First-principles data

## amorphous In-Ga-Zn oxide (In:Ga:Zn = 2:1:3), Zn atom (neighbours O at 1.99, 2.02 and 2.06 Å; H at 1.61 Å; nearest metal Zn at 2.69 Å; 1.61 Å from the defect) at an O vacancy holding one H (charge -1; as H on metal; the missing O was bonded to 2 In and 2 Zn; nearest metals In at 1.4 Å, In at 2.3 Å, Zn at 2.4 Å, Zn at 3.1 Å and Zn at 3.1 Å)
DFT (r2SCAN) results
remark: not checked against measurements; a learned potential made the glass; it may ionize in a larger cell; metals trap two of the electrons, and in HSE06 such forms are almost never as stable as charge +1; without the cell's charged background, about 0.2 eV higher per unit of positive charge; with the core hole its sign may differ
initial-state Zn 1s core-level binding energy shift relative to the Zn average in the defect-free film: 0.64 eV
initial-state Zn 1s core-level shift (CLS) from the same atom's binding energy in the pristine structure: 0.32 eV

## diamond (carbon), Al at a substitutional site adjacent to Al at a substitutional site, charge +1, spin 1/2, about Cs symmetry, nucleus: Al with 6 C at 1.86 to 2.30 Å and 1 Al at 2.19 Å, part of the defect, 1.94 Å from the atom with the most spin
r2SCAN on HSE06 geometries results
remark: the isotropic part lacks core polarization
²⁷Al isotropic hyperfine coupling constant: -44.5 MHz
axial part b of the aluminum-27 hyperfine interaction (A∥ = A_iso + 2b): 11.9 MHz

## diamond cubic Si [Fd-3m], Au on Si's site next to interstitial Na, charge +1, spin 1/2, about Cs symmetry, nucleus: Si with 4 Si at 2.35 to 2.44 Å and 1 Na at 2.79 Å, 4.55 Å from the atom with the most spin, mean of 2 alike
DD-PBE0 on HSE06 geometries results
remark: the ground state is unsure
net unpaired spin inside the atomic Voronoi polyhedron: 0.019 electrons

## the reaction Ir(MeCp)(chd)* → Ir(chd)* + (MeCp)* on Ir(111) precovered with 7.4 O per nm², 1.61 nm² cell, chd: 1,3-cyclohexadiene
optB88-vdW//rev-vdW-DF2 results
remark: the same calculation in rev-vdW-DF2 missed its lab check on clean surfaces' barriers; the path may rise further; any barrier to entering the layer is left out; only an estimate, as no saddle converged
transition-state level on the energy profile, with the gas-phase reactant as zero: -0.40 eV

## bilayer model 2 of a-SiO2 on top of a-InGaZnO4, O atom (bonded to 1 Ga at 1.93 Å, 1 Zn at 2.07 Å and 2 In at 2.14 to 2.31 Å; 3.2 Å from the defect's centre; 3.2 Å into the amorphous InGaZnO4 from the interface) at an O vacancy with added Cl (charge +1; 6.4 Å into the amorphous InGaZnO4 from the interface) in a stack
PBEsol ΔSCF on HSE06 geometries results
remark: atoms' shifts narrowly missed their lab check; one small model of the interface; includes a wider rearrangement of the stack
ΔE_B(O 1s) relative to the same atom in the defect-free system: 1.04 eV
initial-state term of ΔE_B(O 1s) relative to the same atom in the defect-free model: 1.11 eV
O 1s ΔBE, final-state part (with defect minus without, same atom): -0.07 eV

## gaseous AsMe2(NiPr2), name: (diisopropylamino)dimethylarsine
PBE0-D3(BJ)//ωB97X-D3(BJ) results
remark: not checked against measurements; the ion is at best metastable
adiabatic ionisation energy: 6.92 eV

## gas-phase reaction [ZnMe(OH)]2 → 2 ZnMe(OH)
a collision-limit estimate on ωB97M(2)//PBE0-D3(BJ) results
remark: not checked against measurements
log10 of an upper bound on the high-pressure rate constant in s⁻¹ at 200 °C: 2.8

## clean (-111) surface of monoclinic HfO2, one impact of a neutral 25 eV Kr atom, target at 0 K, bombarded at normal incidence, line of incidence 0.80 Å from O (1.2 Å below the surface) and 1.59 Å from Hf (1.2 Å below), depth zero at the highest host atom, negative on the vacuum side
r2SCAN molecular dynamics results
remark: one trajectory, not a mean
rise in potential energy 322.3 fs into the simulation: 8.48 eV

## In-Zn-O in the amorphous phase (In:Zn at. ratio 5:1), O atom (bonded to 4 In; to 3 In without the defect; 2.71 Å from the defect) at an O vacancy holding one H (charge +1; as H on metal; the missing O was bonded to 4 In; nearest metals In at 2.0 Å, In at 2.4 Å, In at 2.4 Å, In at 2.9 Å and In at 3.4 Å)
DFT (r2SCAN) results
remark: such values missed their lab check; a learned potential made the glass
¹⁷O quadrupolar coupling constant C_Q: 2.53 MHz
asymmetry parameter η of the electric field gradient tensor: 0.71

## In-Zn-O in the amorphous phase (In:Zn at. ratio 1:2), O atom (bonded to 2 In and 2 Zn; 3.25 Å from the defect) at an O vacancy (charge +2; the missing O was bonded to 3 In and 1 Zn; nearest metals In at 2.2 Å, Zn at 2.2 Å, In at 2.5 Å, In at 2.5 Å and Zn at 3.2 Å)
HSE06 on r2SCAN geometries results
remark: such values missed their lab check; a learned potential made the glass; includes a lasting rearrangement of the glass
¹⁷O quadrupolar coupling constant C_Q: -3.26 MHz

## hydroxylated monoclinic ZrO2(-111), with 4.5 bridging OH per nm², Cl atom (bonded to Si; accepting an H bond from O) of intact adsorbed Si2Cl6, coverage 0.75 per nm²
r2SCAN on r2SCAN+rVV10 geometries results
remark: partly dissociated, with a bond stretched by over 18%; a bond of the surface opens
initial-state Bader charge of Cl (no core hole): -0.74 e
Bader charge of Cl with the core hole (hole charge included): -0.03 e
screening electrons gained by the adsorbate with the core hole (Bader count, which overstates charge transfer): 0.16

## CuAu-ordered GaAlAs2 [P-4m2, no. 115], Mn substitutional on Al, ordered alloy
r2SCAN with HSE06 band edges results
remark: less sure for a partly filled d or f shell; a charge may not be stable; this method missed its lab check
(+1/0) thermodynamic transition level above the valence band edge: 0.15 eV
(+1/0) thermodynamic transition level below the conduction band edge: 1.69 eV
(0/−1) thermodynamic transition level above the valence band edge: 0.33 eV
(0/−1) thermodynamic transition level below the conduction band edge: 1.52 eV